DFT results

At the LC-ωPBE-D3(BJ)/SMD//B3LYP-D4 with no outer waters level, the aqueous conversion of [LaCl(H2O)7]²⁺ (square antiprismatic, singlet) to [LaCl(H2O)8]²⁺ (tricapped trigonal prismatic, singlet) (H₂O(l) used to balance the equation) (remark: not checked against measurements) shows a standard Gibbs energy change (ΔG°, 25 °C) of 6.6 kJ/mol. At the ωB97M-V/SMD//B3LYP-D4 with no outer waters level, the aqueous conversion of [Mg(HO2)(H2O)5]⁺ (octahedral, singlet, ligand bound by 1 O, protonated at O) to [Mg(HO2)(H2O)4]⁺ (octahedral, singlet, ligand bound by 1 O and 1 OH, protonated at coordinated O) (balanced by liquid water; ligand, in any protonation state: peroxide) (remark: not checked against measurements) shows a standard Gibbs energy change (ΔG°, 25 °C) of 1.9 kJ/mol. According to PBE0-D3(BJ)/SMD//B3LYP-D4 with no outer waters, the aqueous conversion of [Fe(C3H5NO2S)(H2O)3]⁺ (octahedral, sextet, ligand bound by 1 amine N, 1 carboxyl O and 1 thiol S) to [Fe(C3H5NO2S)(H2O)4]⁺ (octahedral, sextet, ligand bound by 1 carboxyl O and 1 thiol S) (balanced by liquid water; ligand, in any protonation state: L-cysteinate) (remark: not checked against measurements; a ligand is largely a radical, so the oxidation state is only formal) has a standard Gibbs energy change (ΔG°, 25 °C) of 23.5 kJ/mol. According to LC-ωPBE-D3(BJ)/SMD//B3LYP-D4 with no outer waters, the aqueous conversion of [Mn(C3H4N2)(H2O)5]²⁺ (octahedral, sextet, ligand bound by 1 ring N, protonated at ring N) to [Mn(C3H4N2)(H2O)4]²⁺ (trigonal bipyramidal, sextet, ligand bound by 1 ring N, protonated at ring N) (balanced by liquid water; ligand, in any protonation state: pyrazole) (remark: not checked against measurements) has a standard Gibbs energy change (ΔG°, 25 °C) of 13.5 kJ/mol.